Computed values

Crystal, Space group, Theory, Remark, Calculated electronic band gap [eV]
Na2CrVN4, I-4, DFT-HSE06, -, 0.55
RbGaAl2Br8, "R-3, No. 148", DFT-HSE06, -, 4.62
Sr2BiMnS5, "Cmc21, No. 36", DFT-HSE06, -, 0.68
Nd3NiGaSe7, "P63, No. 173", DFT-r2SCAN, 4f levels left out, 1.33
AgGeF6, C2/m, DFT-HSE06, -, 2.53
Hf2PdAl, "P4/nmm, No. 129", DFT-r2SCAN, -, 0.00
MgHfNb2N4, "P2/m, No. 10", DFT-HSE06, -, 0.00
CmZnSbO, "P4/nmm, No. 129", DFT-HSE06, -, 0.89
BaGdCuTe2Se, Cmcm, DFT-HSE06, -, 1.23
BaSn(AsO4)2, C2/m, DFT-HSE06, -, 4.84
BaCa2MgSi2O8, P-3, DFT-HSE06, -, 6.93
Ba3PaPu2O9, "C2/m, No. 12", DFT-HSE06, -, 0.92
KPmTe4, "P4/nbm, No. 125", DFT-HSE06, 4f levels left out, 0.75
Na2RuO4, P21/c, DFT-HSE06, -, 2.45
Ba2SrThTe7, "Imm2, No. 44", r²SCAN+rVV10, -, 0.19
BaMg5Cu2, Immm, DFT-r2SCAN, -, 0.00